Computed values

r2SCAN predicts that InMgNiPd in F-43m, no. 216 has a formation energy of -0.42 eV atom⁻¹.

HSE06 gives the (001) MgNiSc surface in Cmcm, no. 63 (thickness t = 9.4 Å) a work function Φ of 3.42 eV.

HSE06 predicts that ordered Cd0.2Hg0.8Se0.4Te0.6 in R3m, no. 160 has a computed E_gap of 0.00 eV.

r2SCAN gives Cd4O2SeTe in I-4, no. 82 a formation energy of -0.85 eV atom⁻¹.

PET-OMAD-S (machine-learned potential) gives InNb2Ru3 in P4/mmm, no. 123 a formation energy of -0.22 eV atom⁻¹.

HSE06 gives Ba4Mg4AsP3O2 in Amm2 a formation energy of -1.52 eV atom⁻¹.

r2SCAN gives neutral Sn_Ca (site 1 of 3) in Au2Ca5Sn in Fmmm, no. 69 (32-atom host supercell) an average DOS within approximately ±0.4 eV of the Fermi level of 0.582 states/eV per atom.

r2SCAN gives As substituting for N (site 5 of 7) in Ti7VCN7 in R3m (4.76% As) a unit cell dimension a of 3.018 Å, a c lattice constant of 59.38 Å, a mean distance between the dopant and its 6 nearest neighbours of 2.404 Å and a relative variation of the volume per atom of 3.372 %.

r2SCAN-L predicts that HfMoSe8SnZr in P-1, no. 2 has a computed E_gap of 0.00 eV.

HSE06 gives the (001) Ni8Sb surface in I4/mmm, no. 139 (thickness t = 3.6 Å) (remark: doubtful: it includes the strain energy of another functional's geometry) a surface energy γ of 1.32 J m-2.

PBEsol predicts that the (10-10) In3Mg3NiRh2 surface in P-62m, no. 189 (thickness t = 6.5 Å) has a work function Φ of 4.17 eV.

v2-sregTM predicts that the (110) surface of TiNiSb in F-43m (6.2 Å film) has a work function Φ of 4.36 eV.

HSE06 gives Zr_Pd in atokite (Pd3Sn) (1 in every 24 substituted) (remark: doubtful: it includes the strain energy of another functional's geometry) an energy of substitution of -0.25 eV.

r2SCAN gives Ge substituting for Ga (next to 1 Au and 2 Ga) in Sc3Au2Ga4 in C2/m (1 in 16) a unit cell dimension a of 10.04 Å, a unit cell dimension b of 4.404 Å, a c lattice constant of 8.151 Å, a mean distance between the dopant and its 3 nearest neighbours of 2.569 Å and a relative variation of the volume per atom of 0.144 %.

BLYP gives the (10-10) Ga4IrRh2Sr surface in R-3m, no. 166 (thickness t = 4.8 Å) (remark: doubtful: it includes the strain energy of another functional's geometry) a surface energy γ of 0.90 J m-2.

rVV10 gives CrGaSe3 in P21/m, no. 11 a lowest optical-branch frequency at the BZ center (negative for an imaginary mode) of 35.38 1/cm.